Calculated properties

Within rev-vdW-DF2, an ordered monolayer of the amine C10H6F17N (R-NH2 → RNH2*, R = 1H,1H,2H,2H-perfluorodecyl) on pristine (111) facet of Cu (remark: not checked against measurements; a small difference, which magnifies errors) is found to have a reaction energy per added molecule (on going from 2.60 to 3.04 per nm², negative if favourable) of -1.6 eV and a reaction energy per added molecule (on going from 3.04 to 3.64 per nm², negative if favourable) of -0.7 eV.
Within optB88-vdW on rev-vdW-DF2 geometries, an ordered monolayer of the silanetriol C12H12O3Si (O-H* + R-Si(OH)3 → O-Si(OH)2R* + H2O, R = biphenyl-4-yl) on α-cristobalite SiO₂(101) surface with 4.9 single silanol groups per nm² (remark: not checked against measurements; the silanes aren't cross-linked; a small difference, which magnifies errors; at one density or more, includes a rearrangement of the surface) is found to have a reaction energy per added molecule (on going from 2.45 to 4.90 per nm², negative if favourable) of -1.2 eV.